HSE06 predicts that zinc-blende BeS in F-43m (+0.75% biaxial strain in the (110) plane) has a calculated energy band gap of 4.12 eV. Experiment gives unstrained BeS (F-43m) a band gap of 5.5 eV.
rVV10 predicts that ZrW2S5Se in Cm (+2.25% biaxial strain in the (001) plane) has a calculated energy band gap of 0.00 eV.
r²SCAN predicts that ClI3MgRb2 in #71 has a unit-cell edge length a of 4.995 Å, a cell parameter along the b axis of 5.827 Å, a lattice constant c of 18.72 Å, a theoretical density of 3.727 g/cm^3 and an average nearest-neighbor distance ⟨dNN⟩ of 3.029 Å.
r²SCAN gives Al2SiTi in #139 (in the ZrAl2Si lattice) a density of states within about 0.2 eV of the Fermi energy of 0.465 states/eV per atom, an average Fermi velocity of 4.110 10⁵ m/s, a direction-averaged ωp of 3.788 eV, an unscreened plasma energy in the basal plane of 3.597 eV, a c-axis Drude plasma frequency of 4.143 eV and a (ρλ)_avg over directions of 15.21 10⁻¹⁶ Ω m².
PBEsol gives Ta2RhRu in P4/mmm an ab-plane ρ × λ of 6.021 10⁻¹⁶ Ω m², a ρ × λ parallel to the c axis of 8.034 10⁻¹⁶ Ω m², a Poisson's ratio from the Hill-averaged bulk and shear moduli of 0.379, a polycrystalline P-wave velocity of 4.836 km/s, a speed of sound (shear waves, polycrystal) of 2.135 km/s and a θD from the mean sound velocity of 287.6 K.
r²SCAN gives HgMg4STe4 in #160 (in the Cd4HgSTe4 lattice) an average nearest-neighbor distance ⟨dNN⟩ of 2.736 Å and a ⟨dNN⟩ (Mg site, 4-fold coordination) of 2.772 Å.
r²SCAN predicts that NbTaZr in #107 has a bulk resistivity at room temperature of 45.7 uOhm cm.
PBEsol predicts that Ag3In2ScTe6 in #5 has a bulk modulus B0 of 45 GPa.
PBEsol predicts that O6SiSrTe in #188 (in the BaSiTeO6 lattice) has a lowest zone-center optical phonon frequency (negative if imaginary) of 46.89 1/cm, an average ε∞ of 3.358, a n∞ (orientational average) of 1.833 and a Δn (ne − no) of -0.164.
MACE-MPA-0 (machine-learned potential) gives AlGaMgSSeTe2 in #1 a volume per atom of 29.0 A^3/atom.
GAM gives Ag3Y2 in #139 (in the Sc2Ag3 lattice) a lowest zone-center optical phonon frequency (negative if imaginary) of 105.1 1/cm.
TM predicts that GaPO4 in F-43m has a formation energy per atom of -2.04 eV atom⁻¹. Measurements on GaPO4 (trigonal, P3121) find a formation enthalpy of -1413 kJ/mol.
HSE12s gives Cs2F4KRb in #10 a calculated smallest valence-to-conduction band gap at the same k-point of 7.942 eV, a G_VRH of 12.98 GPa, a Hill-averaged Young's modulus of 33.47 GPa, a Poisson's ratio from the Hill-averaged bulk and shear moduli of 0.289, a polycrystalline P-wave velocity of 3.293 km/s and a speed of sound (shear waves, polycrystal) of 1.793 km/s.
PBEsol gives Ba2CaS2Se2Sn in #10 a maximum zone-centre vibrational frequency of the computational cell of 207.8 1/cm.
GFN1-xTB (tight binding) gives CGeSi in #44 a volume per atom of 15.4 A^3/atom.
vdW-DF-C09 predicts that NaGaSe2 in R-3m has a calculated energy band gap of 0.57 eV.